Computed values

crystal  space group  case  functional  remark  result  experiment
TaRu3  Pm-3m, No. 221  -  DFT-r2SCAN  -  near-Fermi-level density of states (DOS, window half-width ≈ 0.4 eV) 1.032 states/eV per atom  -
Ni2CuSn  Ama2  (010) surface, 9.2 Å film  r²SCAN+rVV10  doubtful: it includes the strain energy of another functional's geometry  surface formation energy 1.6 J/m2  -
fcc Cu  -  (001) face, film thickness 10.9 Å  DFT-PBEsol  -  E_vac − E_F 4.7 eV  work function = 4.6 eV (single crystal, (001) face)
RuNi  C2/m  (100) surface, 12.5 Å film  DFT (LDA)  -  E_vac − E_F 5.3 eV  -
PdIn2  I4/mmm, No. 139  -  MACE-MPA-0 (machine-learned potential)  -  average volume per atom 21 Å³/atom  -
InBi  P4/nmm, No. 129  (001) face, film thickness 14.6 Å  PET-OMAD-S (machine-learned potential)  -  surface formation energy 0.2 J/m2  -
Ti2SiGe  P-6m2, No. 187  -  DFT-PBEsol  doubtful  near-Fermi-level density of states (DOS, window half-width ≈ 0.2 eV) 0.450 states/eV per atom  -
LaZn3Si2  P6/mmm, No. 191  -  DFT-PBEsol  -  average volume per atom 18 Å³/atom  -
SnGeSi2O8  Cmmm, No. 65  neutral antisite germanium on the silicon sublattice, 24-atom supercell, referenced to the pure elements  SCAN  doubtful: it includes the strain energy of another functional's geometry  defect formation enthalpy ΔH_f 2.6 eV  -
alpha-cristobalite GeO2  P41212  (001) surface, 7.2 Å film  PBE0@PBE  -  CBM depth below vacuum 5.0 eV  -
Cd2MnS3  Imm2  (010) surface, 18.1 Å film  PBE+U  -  largest local magnetic moment (spin contribution) 4.236 μ_B  -
WSnTe4  Imma, No. 74  -  DFT-PBEsol  -  near-Fermi-level density of states (DOS, window half-width ≈ 0.4 eV) 0.537 states/eV per atom; G_H 14.29 GPa; Hill-averaged Young's modulus 35.19 GPa; Poisson's ratio from the Hill-averaged bulk and shear moduli 0.231; longitudinal wave speed c_L in a polycrystal 2.373 km/s; shear sound speed (polycrystalline) 1.404 km/s  -